HSE06 predicts that Na-doped monoclinic ZrO₂ (P21/c) with Na on 6.25% of cation sites and charge-compensating vacancies on 4.69% of O sites (fully relaxed, single Zr₃₀Na₂O₆₁ SQS) (remark: not checked against measurements) has a mean optical permittivity of 4.32. ωB97M-V/SMD//B3LYP-D4 with no outer waters and a literature proton hydration energy predicts that the ionization equilibrium [Cd(C₆H₅O₂)(H₂O)₄]⁺ ⇌ H⁺ + [Cd(C₆H₄O₂)(H₂O)₃] + H₂O in aqueous media (ligand, in any protonation state: catecholate) (remark: this method missed its lab check; the method's mean absolute error on like measurements is 4.1 log units) has a pKa at 25 °C of 7.5 and a standard Gibbs energy of reaction at 25 °C of 42.9 kJ/mol. rev-vdW-DF2 predicts that SiCl₃CH₃(ads) → SiCl₂CH₃(ads) + Cl(ads) on CoSi₂(110) with mixed Co/Si termination has a Si-Cl distance in the transition state (breaking bond) of 2.32 Å, a magnitude of the transition state's imaginary frequency (rigid slab) of 31 cm-1, a net Bader charge on the adsorbate in the transition state of -0.35 e and a zero-point correction to the forward barrier of -0.03 eV. HSE06 gives S-substitutional Si in freestanding ML 1T-ZrS₂ (remark: such sites, shapes and spins missed their lab check) a Bader charge of the Si atom (charge -2) of -1.06 e. harmonic transition-state theory on optB88-vdW//rev-vdW-DF2 gives the reaction MoCp(CO)2(NO)* → Mo(cyclo[CCHCHCHCH])(CO)2(NO)* + H* on Mo(111) (remark: the same calculation in rev-vdW-DF2 missed its lab check on barriers; an adsorbate's ring lies on the surface, and has nearly left its metal; the barrier may be too low, as DFT didn't follow the whole path; it probably has a faster way to split) a log10 of the forward rate constant in s⁻¹ (200 °C) of 4.6, a log10 of the forward rate constant in s⁻¹ (300 °C) of 6.3 and a log10 of the forward rate constant in s⁻¹ (400 °C) of 7.4. r²SCAN gives (10-10) cleavage through a layer of substitutional Sc on Ga sites in GaN in P6₃mc (wurtzite, 1.51 Sc atoms/nm² (1 per 4 primitive surface cells), charge-neutral supercell, cleaved across an interlayer spacing of 1.84 Å, both faces terminated by Ga and N, Sc at the relaxed surface after cleavage) (remark: may be a surface state) a depth of the highest filled level below the vacuum level (of the face with Sc) of 4.93 eV. HSE06 (partly with r²SCAN force constants) + T-matrix predicts that Fe on C's site in 3C-SiC in F-43m (charge +3, 3 unpaired electrons, Fe relaxed off the site, like an interstitial beside a vacancy) (remark: not checked against measurements; the defect's scattering is probably a little low; a charged defect's resonance can depend on the cell's size; leaves out scattering by the defect's spin or reorientation; from a small supercell, whose images affect the defect strongly) has a lowest resonant phonon-scattering frequency (sharp or broad, from the scattering phase shifts) of 4.0 THz. RPBE predicts that an In monomer on Rh(100) (remark: the same calculation in r2SCAN+rVV10 missed its lab check on barriers) has a hopping diffusion barrier in the easiest direction of 0.393 eV. harmonic transition-state theory on optB88-vdW//rev-vdW-DF2 gives the unimolecular surface reaction Me-amd* → CH₃NC(CH₃)NCH₂* + H* over Co(0001) (Me-amd: N,N'-dimethylacetamidinate) (remark: the same calculation in rev-vdW-DF2 missed its lab check on barriers) a log10 of the forward rate constant in s⁻¹ (200 °C) of 6.9, a log10 of the forward rate constant in s⁻¹ (300 °C) of 8.0, a log10 of the forward rate constant in s⁻¹ (400 °C) of 8.8 and a log10 of the backward rate constant in s⁻¹ (300 °C, per site at unit coverages) of 6.7. GGA-PBEsol predicts that the band of the Si-O stretch of O bonded to Si and W (mixed with the W-O stretch of O bonded to Si and W; one mode per cell) at the reacting site after the step O-SiMe3* + WF6 → O-WF5* + SiMe3F (earlier: SiMe3(NMe2) binds at O-H and loses NMe2 as HNMe2) on α-cristobalite SiO2(101) with 4.9 single silanols per nm² (1.6 nm² cell) (remark: not checked against measurements; the product may have lower forms) has an infrared intensity (per cell, field normal to the surface) of 570 km/mol. r²SCAN with a full core hole predicts that an O atom (neighbours Ga at 1.87 Å (which has 4 O), Ga at 1.96 Å (5 O), Ga at 2.00 Å (4 O), Ga at 2.25 Å (5 O); 2.92 Å from the defect) at an O vacancy (charge +2; the missing O was bonded to 3 Ga; nearest metals Ga at 2.3 Å, Ga at 2.3 Å, Ga at 2.9 Å, Ga at 3.0 Å and Zn at 3.3 Å) in amorphous Ga-Zn oxide (Ga:Zn = 5:1) (1 eV broadening, energy scale calibrated to ZnO's measured peak) (remark: such values missed their lab check; a learned potential made the glass; includes a lasting rearrangement of the glass) has an onset of the O K-edge absorption (where the cross-section reaches 0.25 Mb) of 532.31 eV, a centroid of the O K-edge absorption (over 528 to 548 eV) of 538.94 eV, a peak energy of the O K-edge absorption (1st of 2 peaks) of 537.0 eV and a peak energy of the O K-edge absorption (2nd of 2 peaks) of 541.0 eV. r²SCAN+rVV10 predicts that a Si atom (bonded to 3 H and Si) of intact adsorbed Si2H6 on hydroxylated wurtzite ZnO(0001) surface with 5.6 OH per nm² in bridge sites (adsorbed at an areal density of 0.92/nm²) (remark: the slab has an unscreened polarization field; at best metastable, as a reacted form is lower; a bond of the surface opens) has a shortest bond length Si-H of 1.50 Å, a longest bond length Si-H of 1.54 Å, a bond length Si-Si of 2.46 Å and a height above the adsorbate-free surface's top heavy atom of 1.6 Å.